First-principles data

AlCrMgO4 spinel [Imma], element: Cr
functional: PBEsol+U+V (U and V by linear response)
largest moment of an atom by PBEsol+U+V: 2.49 μB

NO4PV2 [Fdd2], element: V
functional: PBEsol+U+V (U and V by linear response)
largest moment of an atom by PBEsol+U+V: 1.52 μB

F6FeLi [R-3], element: Fe
functional: PBEsol+U+V (U and V by linear response)
largest moment of an atom by PBEsol+U+V: 2.40 μB

FeNa5O3 [Cmc2_1], element: Fe
functional: PBEsol+U+V (U and V by linear response)
largest moment of an atom by PBEsol+U+V: 2.69 μB

Cl4MnNa [R-3], element: Mn
functional: PBEsol+U+V (U and V by linear response)
largest moment of an atom by PBEsol+U+V: 3.95 μB

F14Fe5 [C2], element: Fe
functional: PBEsol+U+V (U and V by linear response)
largest moment of an atom by PBEsol+U+V: 3.98 μB

bismuth manganite [C2/c], element: Mn
functional: PBEsol+U+V (U and V by linear response)
largest moment of an atom by PBEsol+U+V: 3.49 μB

CuF4Mn [I4/mcm], element: Mn
functional: PBEsol+U+V (U and V by linear response)
largest moment of an atom by PBEsol+U+V: 4.35 μB

Cr2O4Ti [Fd-3m], element: Ti
functional: PBEsol+U+V (U and V by linear response)
largest moment of an atom by PBEsol+U+V: 2.62 μB

Co3H2O10P2 [P-1], element: Co
functional: PBEsol+U+V (U and V by linear response)
largest moment of an atom by PBEsol+U+V: 2.59 μB

Cl6MnRa2 [R-3], element: Mn
functional: PBEsol+U+V (U and V by linear response)
largest moment of an atom by PBEsol+U+V: 4.46 μB

zinc-blende manganese sulfide, element: Mn
functional: PBEsol+U+V (U and V by linear response)
largest moment of an atom by PBEsol+U+V: 4.31 μB

F2FeO6S2 [C2]
functional: PBEsol+U+V (U and V by linear response)
largest moment of an atom by PBEsol+U+V: 3.50 μB

gamma-manganese oxyhydroxide
functional: PBEsol+U+V (U and V by linear response)
largest moment of an atom by PBEsol+U+V: 3.38 μB

Cl11Cs7Cu2 [P-1], element: Cu
functional: PBEsol+U+V (U and V by linear response)
largest moment of an atom by PBEsol+U+V: 0.58 μB

F6KV2 [P4/mmm], element: V
functional: PBEsol+U+V (U and V by linear response)
largest moment of an atom by PBEsol+U+V: 2.12 μB